In<sub>5</sub>Al (space group Fmmm)
functional: PBEsol
mean density of states in a window of roughly ±0.4 eV centred on E<sub>F</sub>: 0.434 states/eV per atom

Sc<sub>5</sub>Si<sub>2</sub>Te (space group Fmmm)
functional: MS1
mean density of states in a window of roughly ±0.4 eV centred on E<sub>F</sub>: 1.097 states/eV per atom

palladium ditelluride (PdTe<sub>2</sub>) (space group P-3m1), selenium substitutional on tellurium (Se<sub>Te</sub>), 1 in 36
functional: r2SCAN+SOC
mean density of states in a window of roughly ±0.4 eV centred on E<sub>F</sub>: 0.478 states/eV per atom

WNi<sub>2</sub> (space group P6/mmm), neutral tungsten vacancy (V<sub>W</sub>), 36-atom cell
functional: HSE06
mean density of states in a window of roughly ±0.4 eV centred on E<sub>F</sub>: 0.642 states/eV per atom

Mg<sub>6</sub>RhAg (space group C2/m), indium substitutional on magnesium (In<sub>Mg</sub>) (13-fold site), 1 in 24
functional: PBEsol
mean density of states in a window of roughly ±0.4 eV centred on E<sub>F</sub>: 0.325 states/eV per atom

Y<sub>8</sub>As<sub>4</sub>PSe<sub>3</sub> (space group R-3m), neutral arsenic vacancy (V<sub>As</sub>) (site 2 of 2), 32-atom cell
functional: r2SCAN
mean density of states in a window of roughly ±0.4 eV centred on E<sub>F</sub>: 0.327 states/eV per atom

MgPd<sub>9</sub>Zn<sub>2</sub> (space group P4/mmm), aluminum substitutional on zinc (Al<sub>Zn</sub>), 1 in 8
functional: r2SCAN
mean density of states in a window of roughly ±0.4 eV centred on E<sub>F</sub>: 0.807 states/eV per atom

Ti<sub>3</sub>Co<sub>2</sub>RuSi<sub>3</sub> (space group Amm2)
functional: LDA
remark: doubtful: the average over energy may be far from the value at the Fermi level itself, and can even change the other way
mean density of states in a window of roughly ±0.4 eV centred on E<sub>F</sub>: 0.664 states/eV per atom

Pt<sub>2</sub>Cu<sub>3</sub> (space group Pm), neutral antisite platinum on the copper sublattice (Pt<sub>Cu</sub>) (site 1 of 6), 30-atom cell
functional: SG4
mean density of states in a window of roughly ±0.4 eV centred on E<sub>F</sub>: 0.646 states/eV per atom

CoSn2 (space group I4/mcm), Hf substituting for Co, 1 in 8
functional: revTPSS
mean density of states in a window of roughly ±0.4 eV centred on E<sub>F</sub>: 0.593 states/eV per atom

HfCoAl<sub>5</sub> (space group P4/mmm), neutral cobalt vacancy (V<sub>Co</sub>), 28-atom cell
functional: TM
mean density of states in a window of roughly ±0.4 eV centred on E<sub>F</sub>: 0.374 states/eV per atom

CrMnFeNi5 (space group Immm)
functional: WC
remark: doubtful
mean density of states in a window of roughly ±0.4 eV centred on E<sub>F</sub>: 0.895 states/eV per atom
spin polarisation near the Fermi level: -25.89 %
maximum site-projected spin moment: 2.809 Bohr magnetons

Hf<sub>2</sub>Ti<sub>3</sub>Rh (space group R-3m), neutral antisite titanium on the hafnium sublattice (Ti<sub>Hf</sub>), 24-atom cell
functional: optPBE-vdW
mean density of states in a window of roughly ±0.4 eV centred on E<sub>F</sub>: 1.260 states/eV per atom

ScRuGa5 (space group P4/mmm)
functional: mBEEF
mean density of states in a window of roughly ±0.4 eV centred on E<sub>F</sub>: 0.356 states/eV per atom

Sr<sub>3</sub>Ni<sub>3</sub>Ga<sub>4</sub> (space group R3m)
functional: optB88-vdW
remark: doubtful: the average over energy may be far from the value at the Fermi level itself, and can even change the other way
mean density of states in a window of roughly ±0.4 eV centred on E<sub>F</sub>: 0.515 states/eV per atom

MgFeBi<sub>2</sub>O<sub>6</sub> (space group R3), calcium substitutional on magnesium (Ca<sub>Mg</sub>), 1 in 4
functional: PBEsol
mean density of states in a window of roughly ±0.4 eV centred on E<sub>F</sub>: 0.246 states/eV per atom
spin polarisation near the Fermi level: -55.44 %
cell spin magnetic moment: 14 Bohr magnetons
maximum site-projected spin moment: 2.879 Bohr magnetons

ordered Ta<sub>0.75</sub>Nb<sub>0.25</sub>W<sub>2</sub> (space group P3m1), neutral tantalum vacancy (V<sub>Ta</sub>) (next to 1 Nb and 7 W), 36-atom cell
functional: r2SCAN
mean density of states in a window of roughly ±0.4 eV centred on E<sub>F</sub>: 0.517 states/eV per atom

Ca<sub>2</sub>PtAuN (space group P4/mmm)
functional: EV93
mean density of states in a window of roughly ±0.4 eV centred on E<sub>F</sub>: 0.437 states/eV per atom

CaY<sub>2</sub>In<sub>9</sub> (space group P4/mmm)
functional: r2SCAN-L
mean density of states in a window of roughly ±0.4 eV centred on E<sub>F</sub>: 0.464 states/eV per atom

Sc<sub>2</sub>IrCu (space group P4/mmm)
functional: optB88-vdW
mean density of states in a window of roughly ±0.4 eV centred on E<sub>F</sub>: 0.630 states/eV per atom

TiNbPd<sub>2</sub>Si<sub>2</sub> (space group Pmn2<sub>1</sub>)
functional: LDA
remark: doubtful: the average over energy may be far from the value at the Fermi level itself, and can even change the other way
mean density of states in a window of roughly ±0.4 eV centred on E<sub>F</sub>: 0.577 states/eV per atom

Ag<sub>21</sub>AlSn<sub>2</sub> (space group Immm)
functional: PBEsol
mean density of states in a window of roughly ±0.4 eV centred on E<sub>F</sub>: 0.258 states/eV per atom
E<sub>mix</sub> (ref. Ag<sub>7</sub>Al and Ag<sub>7</sub>Sn, both Fm-3m): -2.806 meV atom⁻¹

LaPd<sub>4</sub>ZnAl<sub>2</sub> (space group R-3m)
functional: mBEEF
mean density of states in a window of roughly ±0.4 eV centred on E<sub>F</sub>: 0.433 states/eV per atom

ZrWN<sub>2</sub> (space group P-6m2)
functional: optB88-vdW
mean density of states in a window of roughly ±0.4 eV centred on E<sub>F</sub>: 0.385 states/eV per atom

Zn2Ga2Al3 (space group P-1), neutral Ga vacancy, 28-atom cell
functional: HSE06
mean density of states in a window of roughly ±0.4 eV centred on E<sub>F</sub>: 0.327 states/eV per atom

ZrRh<sub>2</sub>Cu (space group Fm-3m), neutral antisite zirconium on the copper sublattice (Zr<sub>Cu</sub>), 32-atom cell
functional: PBEsol
mean density of states in a window of roughly ±0.4 eV centred on E<sub>F</sub>: 0.483 states/eV per atom

6R-tantalum diselenide, germanium substitutional on selenium (Ge<sub>Se</sub>) (site 1 of 4), 1 in 16
functional: r2SCAN
remark: doubtful: the cells may differ in a second way, such as a distortion that only some of them made, so their differences needn't come from the stated change
mean density of states in a window of roughly ±0.4 eV centred on E<sub>F</sub>: 0.473 states/eV per atom

Sc<sub>2</sub>IrPt (space group Cmmm), neutral platinum vacancy (V<sub>Pt</sub>), 32-atom cell
functional: PBEsol
mean density of states in a window of roughly ±0.4 eV centred on E<sub>F</sub>: 0.488 states/eV per atom

ordered NbMoS<sub>1.5</sub>Se<sub>2.5</sub> (space group Cm)
functional: MS-B86bl
mean density of states in a window of roughly ±0.4 eV centred on E<sub>F</sub>: 0.344 states/eV per atom

Cs<sub>2</sub>KNiF<sub>6</sub> (space group Fm-3m), barium substitutional on cesium (Ba<sub>Cs</sub>), 1 in 8
functional: OFR2
mean density of states in a window of roughly ±0.4 eV centred on E<sub>F</sub>: 0.310 states/eV per atom
spin polarisation near the Fermi level: 78.72 %
cell spin magnetic moment: 5.002 Bohr magnetons
maximum site-projected spin moment: 1.062 Bohr magnetons

rhombohedral perovskite LaCuO<sub>3</sub>
functional: AM05
mean density of states in a window of roughly ±0.4 eV centred on E<sub>F</sub>: 0.270 states/eV per atom

NbPt<sub>12</sub>Al<sub>3</sub> (space group P4/mmm), cadmium substitutional on aluminum (Cd<sub>Al</sub>) (site 2 of 2), 1 in 6
functional: r2SCAN+SOC
mean density of states in a window of roughly ±0.4 eV centred on E<sub>F</sub>: 0.484 states/eV per atom